Within RPBE//rev-vdW-DF2, atomic hydrogen on the aluminum/scandium-terminated Al₃Sc(111) surface precovered with nitrogen at 13.8 atoms/nm² (cell cross-section 1.16 nm^2) (remark: the same calculation in rev-vdW-DF2 missed its lab check on clean surfaces; the surface itself rearranges; the layer rearranges into a lower form than its reference; the layer is metastable) is found to have a formation energy E_f with respect to gaseous H₂ of -0.60 eV and a shift in adsorption energy vs. the clean surface (positive if weaker) of -0.30 eV.
Within optB88-vdW//rev-vdW-DF2, Ru(Me-amd)2 adsorbed on Ru(0001) (Me-amd: N,N'-dimethylacetamidinate) (remark: the same calculation in rev-vdW-DF2 missed its lab check) is found to have an energy of formation from Ru(s), CH₄(g), NH₃(g) and H₂(g) of 6.36 eV.
a substitutional nitrogen impurity (N_O) in amorphous In-Ga-Zn-O of composition In:Ga:Zn = 1:1:2 (O site, d(O–Zn) = 1.92, 1.95 Å and d(O–In) = 2.11 Å in the pristine structure, E_F = E_CBM, chemical potentials from ½N₂ and ½O₂) was studied in DFT (r2SCAN) (remark: a learned potential made the glass; not checked against measurements, and a related check on crystals missed; one site in one model), where its formation energy of the defect in the -1 charge state equals 4.11 eV.
dmap adsorbed on Al-terminated θ-CuAl2(001) precovered with 10.9 O per nm² (1.46 nm² cell, dmap: 1-dimethylamino-2-propoxide) was studied in optB88-vdW//rev-vdW-DF2 (remark: the same calculation in rev-vdW-DF2 missed its lab check on clean surfaces; the surface itself rearranges; the layer rearranges into a lower form than its reference; the layer has a lower arrangement that the search missed; may include a further rebuilding of the surface), where its formation energy relative to CH₄(g), H₂O(g), NH₃(g) and H₂(g) equals 1.02 eV and its shift in adsorption energy vs. the clean surface (positive if weaker) equals -0.85 eV.
Within optB88-vdW//rev-vdW-DF2, cyclo[CH(SiH2)CHCHCHCH] adsorbed on Mo/Si-terminated tetragonal MoSi2(110) (remark: the same calculation in rev-vdW-DF2 missed its lab check) is found to have an energy of formation from SiH₄(g), CH₄(g) and H₂(g) of 3.88 eV.
RhO(chd) adsorbed on Rh(111) (chd: 1,3-cyclohexadiene) was studied in rev-vdW-DF2 (remark: this method missed its lab check), where its energy of formation from Rh(s), CH₄(g), H₂O(g) and H₂(g) equals 5.93 eV.
Within optB88-vdW//rev-vdW-DF2, Hf(NH)Cl on Hf/N-terminated HfN(100) (remark: the same calculation in rev-vdW-DF2 missed its lab check) is found to have an energy of formation from Hf(s), HCl(g), NH₃(g) and H₂(g) of -3.64 eV.
Within optB88-vdW//rev-vdW-DF2, adsorbed cyclo[CH(SiCl₂)CHCHCHCH] on C54-phase TiSi₂(111) (Si termination) (remark: the same calculation in rev-vdW-DF2 missed its lab check) is found to have a formation energy relative to HCl(g), SiH₄(g), CH₄(g) and H₂(g) of 3.09 eV.
Within DFT (r2SCAN), the Cu vacancy on fcc Cu(311) (in a larger cell of 165 sites, ideal cut) (remark: not checked against measurements) is found to have an E_form vs. bulk of 0.30 eV.
A neutral W monovacancy (V(W)) in trigonal W₂C (tungsten semicarbide) (P3̄1m) was studied in DFT (r2SCAN) (remark: not checked against measurements), where its formation energy relative to bulk W equals 1.42 eV.
Within rev-vdW-DF2, Ir(CH₂CHCH₂)(CO) on the silicon-terminated IrSi(011) surface, Miller index referred to axes b < a < c (remark: this method missed its lab check) is found to have an energy of formation from Ir(s), CH₄(g), H₂O(g) and H₂(g) of 3.39 eV.
Within DD-PBE0, a substitutional fluorine impurity (F_O) in amorphous In-Ga-Zn-O of composition In:Ga:Zn = 2:2:1 (O position with first-shell In at 2.04, 2.06, 2.07 Å in the undefected host, E_F at the CB minimum, (1/2)F₂ and (1/2)O₂ as energy references) (remark: a learned potential made the glass; not checked against measurements; one site in one model) is found to have a formation energy of the defect in the +1 charge state of -0.47 eV and a formation energy of the defect in the -1 charge state of 0.09 eV.
CH3CH2CH2 adsorbed on Si-terminated Mo3Si(110) was studied in rev-vdW-DF2 (remark: this method missed its lab check), where its energy of formation from CH₄(g) and H₂(g) equals 1.26 eV.
Within rev-vdW-DF2, Ni(CH₃)Cl on Al/Ni-terminated NiAl(110) (remark: this method missed its lab check) is found to have an energy of formation from Ni(s), CH₄(g), HCl(g) and H₂(g) of -0.06 eV.
Within r2SCAN+rVV10//rev-vdW-DF2, cyclo[CCCH2CH2CH(O)CH] adsorbed on W(110) (remark: the same calculation in rev-vdW-DF2 missed its lab check) is found to have an energy of formation from H₂O(g), CH₄(g) and H₂(g) of 3.76 eV.
Within HISS, the F-for-O substitution in amorphous In-Zn oxide with 1 In to every 3 Zn (former O site (originally 3 × Zn at 1.97/1.99/2.06 Å, 1 × In at 2.22 Å), E_F at CB edge, vs. 1/2 F₂ and 1/2 O₂) (remark: a learned potential made the glass; not checked against measurements; one site in one model) is found to have a formation energy of the defect in the +1 charge state of -0.72 eV and a formation energy of the defect in the -1 charge state of 2.51 eV.
Pt(111) with adsorbed NHN was studied in rev-vdW-DF2 (remark: this method missed its lab check), where its energy of formation from NH₃(g) and H₂(g) equals 1.87 eV.
CH₂C(CH)NH₂/β-Mo₂N(001) (mixed Mo/N termination) was studied in optB88-vdW//rev-vdW-DF2 (remark: the same calculation in rev-vdW-DF2 missed its lab check; the program warned about an electronic state), where its energy of formation from CH₄(g), NH₃(g) and H₂(g) equals 1.40 eV.
Within DD-PBE0, a substitutional fluorine impurity (F_O) in amorphous In-Ga-Zn-O of composition In:Ga:Zn = 2:1:2 (in place of O that had bonds to Zn (1.88 Å), Ga (2.07 Å) and In (2.16 and 2.34 Å), n-type limit (E_F at CBM), ½F₂ and ½O₂ reservoirs) (remark: a learned potential made the glass; not checked against measurements; one site in one model) is found to have a formation energy of the defect in the +1 charge state of -0.72 eV and a formation energy of the defect in the -1 charge state of -0.29 eV.
a substitutional fluorine impurity (F_O) in amorphous In-Ga-Zn-O of composition In:Ga:Zn = 4:2:3 (site: O, original coordination: 2 Ga (1.89, 1.92 Å) + 2 In (2.29, 2.30 Å), Fermi level: CBM, reference states: ½F₂ and ½O₂) was studied in DFT (r2SCAN) (remark: a learned potential made the glass; not checked against measurements; one site in one model; in a larger cell the conduction band may take its electrons), where its formation energy of the defect in the -1 charge state equals 1.41 eV.
Within rev-vdW-DF2, atomic O adsorbed on Mo(110) precovered with 1.8 CH2CHCH2 per nm² (1.12 nm² cell) (remark: this method missed its lab check on clean surfaces) is found to have an energy of formation from H₂O(g) and H₂(g) of -1.95 eV and a shift in adsorption energy vs. the clean surface (positive if weaker) of -0.13 eV.
Within hybrid DFT (HSE06), F_i in a-In-Ga-O (In:Ga = 1:2) (fluoride site at q = -1, F–In bond lengths 2.11 and 2.13 Å, Fermi level at the CBM, referenced to ½F₂) (remark: a learned potential made the glass; not checked against measurements; one site in one model; includes a lasting rearrangement of the glass) is found to have a formation energy of the defect in the -1 charge state of -3.12 eV.
Within HSE06 (relaxed in HSE06), interstitial O in amorphous InGaZnO4 (cooled at 270 K/ps) (at a site where it rests at charge 0 as a peroxide ion, with O bonded to Ga at 1.98 Å, Ga at 2.12 Å, and O bonded to In at 2.09 Å, In at 2.22 Å, Fermi level at the conduction band minimum, against ½O2) (remark: a learned potential made the glass; not checked against measurements, and a related check on crystals missed; one site in one model; a lower form of another sort isn't counted) is found to have a formation energy of the defect in the -1 charge state of 0.09 eV.
a vacancy of Ta in amorphous Ta4N5 (mean over sites) was studied in PBEsol on r2SCAN geometries (remark: not checked against measurements; a learned potential made the glass; sites were chosen for an easy hop of the host's atom), where its vacancy formation energy with μ_Ta = E_bulk(Ta) equals 2.54 eV.